compound; symmetry; case; functional; result
Li3PTe4; I-42m; -; MACE-MPA-0 (machine-learned potential); volume 30.1 Å^3/atom
Ag8CuNi; Cmmm; -; EAM (force field); "shear sound speed (polycrystalline) 1.832 km s⁻¹; Debye temperature derived from elastic moduli 242.7 K"
SnGe4Se6; C2/m; -; GGA-PBEsol; ΔH_f -0.26 eV per atom
SrZrP2O8; C2/m; -; SOGGA; calculated energy band gap 4.11 eV
ZrIrAl; P6_3/mmc; -; r²SCAN; out-of-plane (c-axis) ρλ product 10.13 10⁻¹⁶ Ω m²
MgGa2HfO6; R3; +1.2% uniaxial strain along [11-20]; GGA-PBEsol; volume 10.6 Å^3/atom
Ba3Sr3O2Se4; C2; -; r²SCAN; ⟨d⟩ from the O site to its 6 NNs 2.907 Å
CdCN2; R-3m; under +2.4% shear between [11-20] and [1-100]; DFT-LDA; "E_strained − E_unstrained 0.713 meV atom⁻¹; shear stress τ 0.761 GPa"
Al4Se4BrClI2; P1; -; rVV10; bulk modulus 16 GPa
Au2HgSiS2Se2; C2; -; r²SCAN; calculated lowest direct bandgap 1.947 eV
FrK4Br5; Immm; +2.4% [010] uniaxial strain; HLE16; "direction-averaged optical dielectric constant 2.074; orientationally averaged refractive index in the long-wavelength limit 1.440"
SrTiPt2Al; I-4m2; -; WC; density of states N(E) averaged over approximately E_F ± 0.2 eV 1.062 states/eV per atom